r2SCAN+rVV10 run on (001)-oriented TcTi₂Zr₄ThSe₁₆ surface [C2/m, #12] finished: ionization energy = 5.94 eV
r²SCAN run on (101)-oriented AlOF surface [Pnma, #62] finished: ionization energy = 9.37 eV
r²SCAN run on NaGaGeO4 [Pna21], (100) surface finished: ionization energy = 6.36 eV
r²SCAN run on (001)-oriented SrKSiTe₃ surface [Cmcm, #63] finished: ionization energy = 3.24 eV